## Hf4Ta4TeSe3 (space group I4mm)
r2SCAN+D3(BJ) results
lattice constant a: 4.962 Å
lattice constant c: 20.14 Å
density: 12.07 g/cm³
mean distance to the nearest neighbour: 2.758 Å

## SrLa<sub>2</sub>SnO<sub>6</sub> (space group #146), (0001) biaxial strain, ε = +2%
HSE06 hybrid DFT results
calculated smallest direct gap: 5.176 eV
energy relative to the unstrained cell: 9.196 meV/atom
mean in-plane stress, positive in tension: 4.810 GPa

## Rh<sub>4</sub>NiCu<sub>5</sub> (space group #156)
MACE-MPA-0 (machine-learned potential) results
lowest optical phonon at the zone centre (negative if imaginary): 34.33 cm⁻¹

## TiIrSi (space group #189)
HSE06 hybrid DFT results
calculated band gap: 0.0 eV

## Ti<sub>3</sub>Fe<sub>2</sub>Co (space group #8)
DFT (PBEsol) results
volume: 13 Å³/atom

## C31H19N3 (space group Cc), -1.5% biaxial strain in the (001) plane
r2SCAN+D3(BJ) results
mean electron mass: 7.15 m_e

## Sr<sub>2</sub>InBi<sub>5</sub> (space group #139), initial space group Fmmm, No. 69
r2SCAN meta-GGA results
energy of formation: -0.5 eV/atom

## Al<sub>2</sub>Hf<sub>2</sub>O<sub>7</sub> (space group #12)
MACE-MPA-0 (machine-learned potential) results
energy of formation: -3.3 eV/atom

## AgCrTe<sub>2</sub> (space group #166)
PET-OMat-S (machine-learned potential) results
remark: without LO-TO splitting
top optical phonon: 240 cm-1

## CaTiPb2O6 (space group P4mm), -0.75% biaxial strain in the (001) plane
DFT (PBEsol) results
volume: 14 Å³/atom

## Pd<sub>3</sub>In<sub>2</sub> (space group #164)
PBEsol+SOC results
density of states within about 0.2 eV of the Fermi level: 0.490 states/eV per atom

## CuSnS<sub>3</sub> (space group #148)
BEEF-vdW results
remark: doubtful: it includes the strain energy of another functional's geometry
energy of formation: -0.2 eV/atom

## TiMoTaC<sub>3</sub> (space group #156), -1% [0001] uniaxial strain
HSEsol results
density of states within about 0.2 eV of the Fermi level: 0.268 states/eV per atom

## K2Na2PoTe (space group P4/nmm)
HSE06 hybrid DFT results
calculated smallest direct gap: 2.160 eV

## HfTiTa<sub>2</sub>Si<sub>8</sub> (space group #3)
rev-vdW-DF2 results
energy of formation: -0.5 eV/atom

## HfMn<sub>2</sub>Ni<sub>9</sub> (space group #123), -0.75% [100] uniaxial strain
PET-OMat-S (machine-learned potential) results
volume: 12 Å³/atom